compound	symmetry	case	method	electron affinity [eV]
Cd4SeTe3	Cm	(010) surface, 9.2 Å film	r2SCAN+D3(BJ)	3.90